DFT results

The (001) surface of MgTi4N5 (space group Immm) (7.5 Å film) was studied in PBEsol, where its work function equals 3.29 eV. a Zn2NI(001) slab (space group Pnma) (11.8 Å thick film) was studied in HSE06, where its calculated band-gap energy equals 2.85 eV. Within r2SCAN, LaCrP2O8 (space group P-3) is found to have a highest spin moment of any atom of 2.555 μ_B. Within PBEsol, neutral antisite silver on the palladium sublattice (Ag_Pd) (site 2 of 4) in Ag2Pd9Pt (space group P4/mmm) (simulation box of 24 atoms) is found to have a DOS near EF (about ±0.4 eV) of 1.275 states/eV per atom. The (100) surface of RhPd3 (space group I4/mmm) (3.9 Å film) was studied in HSE06 (remark: doubtful), where its work function equals 4.78 eV. Within HSE12, Ni4GeSi3 (space group Cmc2_1) is found to have a DOS near EF (about ±0.4 eV) of 0.179 states/eV per atom. SnPb2SeTe2 (space group P3m1) was studied in r2SCAN, where its formation energy per atom equals -0.47 eV per atom. Within PET-MAD-S 1.6 (machine-learned potential), a substitutional selenium impurity at the nitrogen site (Se_N) in AlHf3N (space group Cmcm) (1 out of 6) is found to have a substitution energy of 3.42 eV. The (11-20) surface of PdCo2NiGe2 (space group P3m1) (4.0 Å film) was studied in PBEsol+SOC, where its DOS near EF (about ±0.2 eV) equals 0.999 states/eV per atom, its highest spin moment of any atom equals 1.560 μ_B and its largest magnitude of the atomic orbital moment μL equals 0.083 μ_B. A (001)-oriented slab of Zn4Au2Zr3 (film thickness ca. 14 Å, Miller–Bravais indices {10-11} in the underlying hexagonal lattice) was studied in HSE06, where its DOS near EF (about ±0.2 eV) equals 0.476 states/eV per atom. Within r2SCAN, CuBa (space group R-3m) is found to have an a of 4.461 angstrom, a unit-cell parameter c of 25.00 angstrom, a D_calc of 4.645 g/cm3, an average nearest-neighbour interatomic distance of 2.937 angstrom and a smallest interatomic separation of 2.576 angstrom. A substitutional cobalt impurity at the rhodium site (Co_Rh) (site 2 of 2) in RhRu3 (space group P-6m2) (with 11.1% cobalt) was studied in r2SCAN, where its a equals 2.702 angstrom, its unit-cell parameter c equals 25.59 angstrom, its avg. dopant–NN distance (12 neighbors) equals 2.652 angstrom and its change in average atomic volume equals -0.497 %. A substitutional phosphorus impurity at the carbon site (P_C) in NaCN4H3O (space group Pmma) (1 out of 4) was studied in r²SCAN+rVV10, where its net spin magnetization integrated over the cell equals 1 μ_B and its highest spin moment of any atom equals 0.212 μ_B. Within SevenNet-0 (machine-learned potential), a neutral indium vacancy (V_In) (site 2 of 2) in In2CuSe3Cl (space group P1) (35 atoms per supercell, pure elements as reference) is found to have an E_f of 2.20 eV. Ga2InN3 (space group Pmn2_1) was studied in HSE06, where its calculated max. energy gap near EF equals 1.677 eV and its calculated gap between the highest occupied and lowest unoccupied levels equals 1.677 eV. NbSi7N8O4 (space group P1) (middle pair) was studied in HISS (remark: doubtful: it includes the strain energy of another functional's geometry), where its binding energy Eb of the defect pair (negative for attraction) equals -0.388 eV.